formula & space group & system & theory & r2SCAN molecular adsorption energy of H$_{2}$O [eV] \\
\hline
CrMnB3 & Cmcm & (010) surface & r2SCAN & -0.49 \\